Computed values

- Ca2SnTe3 in P-3m1: r²SCAN+rVV10 hull distance 35 meV per atom, cohesive energy 3.91 eV per atom, volumetric mass density 5.00 g cm⁻³, ΔE_f with SOC -1.333 eV per atom
- Sc2Ni3Sn2 in R3m: DFT (r2SCAN) DOS(E_F) (with SOC) 0.60 per eV per atom
- Ba4PtAg in P4/mmm: DFT (r2SCAN) DOS at E_F 0.68 per eV per atom
- Na3LiMn2O6 in C2/m: r²SCAN+U largest local spin moment inside an integration sphere 2.66 μ_B
- SrAu6Al3 in P1: DFT (r2SCAN) DOS(E_F) (with SOC) 0.30 per eV per atom
- TlHg2TcCl8 in P-1: r²SCAN+rVV10 m_e* along [110] 1.1 m₀, effective mass of electrons at an angle of 4° to the normal of the ab plane 14 m₀, electron effective mass at 11° from [1−10] 27 m₀
- TiVMnN in I4mm: DFT (r2SCAN) interband imaginary permittivity ε″ at 0.5 eV 8.3, interband imaginary permittivity ε″ at 0.75 eV 23, interband imaginary permittivity ε″ at 1 eV 36, interband imaginary permittivity ε″ at 1.25 eV 28, interband imaginary permittivity ε″ at 1.5 eV 23, interband imaginary permittivity ε″ at 2 eV 19
- Mn3Fe2O8 in Pmn2_1: hybrid DFT (HSE06) computed band gap E_g 0.45 eV